Simulation summary

Compound	Symmetry	System	Functional	Remark	Isotropic ⁶⁷Zn hyperfine coupling a [MHz]	Axial ⁶⁷Zn hyperfine coupling b (A∥ = a + 2b) [MHz]
B4 zinc monoxide	-	Re_Zn defect, charge +2, spin 3/2, about Cs symmetry, nucleus: Zn with 4 O at 1.90 to 2.15 Å, 3.02 Å from the atom with the most spin	HSE06	the isotropic part lacks core polarization	6.34	0.17
InGaZnO4	P2/m	N on O's site next to a vacancy of In, Ga and Zn ordered in rows, charge +1, spin 1/2, on the In site with 6 O at a mean 2.19 Å and the O site with 1 Ga and 3 In at a mean 2.15 Å, about C1 symmetry, nucleus: Zn with 4 O at 1.93 to 2.16 Å, 3.84 Å from the atom with the most spin	r2SCAN on HSE06 geometries	the isotropic part lacks core polarization	2.71	0.28